1. interstitial O near the interface of amorphous Al2O3 on amorphous InGaZn4O7, 0.3 Å into the amorphous Al2O3 from interface 2, bonded to 3 Al at charge 0, bonded to 3 Al at charge -2: TASK (remark: one site in one model; shallow levels aren't counted; the defect moves or rebonds away from this site) equilibrium charge state for E<sub>F</sub> = E<sub>VBM</sub> of a-InGaZn<sub>4</sub>O<sub>7</sub> 0.00 e, equilibrium charge state at E<sub>F</sub> = E<sub>C</sub> in a-InGaZn<sub>4</sub>O<sub>7</sub> -2 e